When an O atom (bonded to 2 In and 2 Zn; 3.34 Å from the defect) at an O vacancy (charge +2; the missing O was bonded to 1 In, 1 Ga and 1 Zn; nearest metals In at 1.7 Å, Zn at 2.1 Å, Zn at 3.0 Å, Ga at 3.1 Å and Ga at 3.4 Å) in InGaZnO4 in the amorphous state is calculated with HSE06 on r2SCAN geometries (remark: such values missed their lab check; a learned potential made the glass; includes a lasting rearrangement of the glass), the quadrupole coupling C_Q of ¹⁷O is 3.28 MHz.